InGaO3 II (-2.25% strain along the [11-20] axis, no transverse cell relaxation) was studied in r²SCAN, where its static dielectric constant equals 11.3.

AlSn3C3N (Pm) was studied in LAK (remark: doubtful: it includes the strain energy of another functional's geometry), where its formation energy per atom equals 0.35 eV atom⁻¹.

intermetallic Au3PtGa4 (P4/mmm) was studied in r²SCAN (remark: doubtful), where its c equals 11.27 Å.

Within r²SCAN, α-PbBiVO5 (under 7.5 GPa) is found to have an atomic volume of 13.8 Å³ per atom.

Within r²SCAN, MgAu2Al (P4/mmm) is found to have a phonon-induced electrical resistivity parallel to the basal plane at 300 K of 9.335 μΩ-cm, a phonon-limited resistivity along the c axis at 300 K of 12.10 μΩ-cm, an electron-phonon mass enhancement parameter λ of 0.563 and a mean free path of electrons at 300 K of 11.38 nm.

Mo6RuAlC4 (P-6m2) was studied in LAK (remark: doubtful: it includes the strain energy of another functional's geometry), where its formation energy per atom equals 0.04 eV atom⁻¹.

Within HSE, silver copper antimonide (AgCuSb) (F-43m) (under biaxial strain of -1.5% in the (001) plane) is found to have a softest optical mode frequency at q = 0 (negative if unstable) of 95.65 cm-1.

Within MACE-MPA-0 (machine-learned potential), molybdenum hydride (MoH) (P63/mmc) is found to have a highest phonon frequency at q = 0 for the cell used in the calculation of 1080 cm-1.

intermetallic Ti2AlRh (P4/mmm) was studied in GGA-PBEsol (remark: without LO-TO splitting), where its highest phonon wavenumber at q = 0 (without LO–TO splitting) equals 362 cm-1.

Within r²SCAN, intermetallic MgLaCoAl2 (P4/mmm) is found to have a formation energy per atom of -0.32 eV atom⁻¹.

Sc3CoAl3Sn2 (P-62m) (on the lattice of Sc3CoAl3Ge2) was studied in GGA-PBEsol, where its density of states N(E) averaged over approximately E_F ± 0.2 eV equals 0.298 states/eV per atom.

In2Au4SbBi (Fmmm) was studied in HISS (remark: doubtful: it relaxed to a cell whose proportions differ from the given one's by over 8%), where its calculated energy gap equals 0.00 eV.

Within MACE-MPA-0 (machine-learned potential), InBY4Sb6 (Cm) is found to have an atomic volume of 33.1 Å³ per atom.

Within GAM, vanadium ruthenium nitride (V3RuN) (Pm-3m) is found to have an atomic volume of 12.0 Å³ per atom.

Nb2Mo4IrGa (Pm) was studied in PET-OMAD-S (machine-learned potential), where its atomic volume equals 15.5 Å³ per atom.

Within HISS, intermetallic Ca2RhCuGa (Imm2) (under 1.5 GPa) is found to have a density of states N(E) averaged over approximately E_F ± 0.2 eV of 0.353 states/eV per atom.

Within HSE, Ga2NP (P3m1) (under biaxial strain of +1.2% in the (10-10) plane) (remark: doubtful: the average over energy may be far from the value at the Fermi level itself, and can even change the other way) is found to have a density of states N(E) averaged over approximately E_F ± 0.2 eV of 0.046 states/eV per atom.

Within SevenNet-0 (machine-learned potential), ordered In0.2Ga0.4Al0.4As (I-4m2) (uniaxial strain ∥ [110]: -3%) is found to have an energy relative to the unstrained structure of 3.606 meV atom⁻¹ and a uniaxial stress σ (positive in tension) of -1.529 GPa.

cesium thallium indium chloride (CsTl2InCl6) (R3) was studied in LDA, where its Debye temperature derived from elastic moduli equals 83.91 K.

Within vdW-DF2, rubidium potassium iodide (RbK2I3) (P-3m1) is found to have a bulk modulus B of 12 GPa.

CsKSe (P42/mmc) was studied in GGA-PBEsol, where its electron effective mass m* equals 0.33 m_e.

Within GGA-PBEsol, AlVO4 (Cmcm) is found to have a highest phonon frequency at q = 0 for the cell used in the calculation of 978.0 cm-1, a hole effective mass (harmonic mean over directions) of 1.870 m_e, a G_VRH of 70.16 GPa, an E_Hill of 174.6 GPa, a Poisson's ratio from the Hill-averaged bulk and shear moduli of 0.244 and an isotropic aggregate V_P of 7.546 km s⁻¹.

Ca4GeSe5 (I4) was studied in AM05 (remark: doubtful: it includes the strain energy of another functional's geometry), where its formation energy per atom equals -1.63 eV atom⁻¹.

Within PET-OMat-S (machine-learned potential), K2InBiIBr5 (P1) is found to have a G_VRH of 4.04 GPa, an E_Hill of 10.92 GPa, a highest phonon frequency at q = 0 for the cell used in the calculation of 138.8 cm-1, an excess enthalpy over a mechanical mixture of R3 K2InBiBr6 and R3 K2InBiI6 of 1.239 meV atom⁻¹, a Poisson's ratio from the Hill-averaged bulk and shear moduli of 0.353 and an isotropic aggregate V_P of 2.198 km s⁻¹.